{"formula": "SiSSe", "case": "ultrathin sheet", "xc": "PBE+D3(BJ)", "calculated largest eigenvalue gap in the neighborhood of the Fermi level [eV]": 0.640, "calculated energy of the lowest unoccupied state relative to the highest occupied state [eV]": 0.640}